Computed values

Q: What does DFT-PBEsol give for the (100) surface of Co2Pt (space group C2/m) (7.7 Å film)?
A: The E_surf is 2.58 J m-2.